Calculated properties

HISS gives a regular Si-Si bond near the interface of SiO2 on Si0.5Ge0.5(001) strained to Si (1.6 Å into the Si0.5Ge0.5 from interface 1) (remark: one site in one model; one charge is only metastable; the same calculation in HSE06 missed its lab check) a transition level above valence band of Si0.5Ge0.5 (+1/0) of -1.30 eV.